Simulation summary

At the HSE06 with independent particles, at long wavelengths level, calcium zirconium borate (space group R-3) (wavelength: 589) shows a long-wave refractive index by independent particles on HSE06's bands of 1.74 and a long-wave birefringence by independent particles on HSE06's bands of 0.067.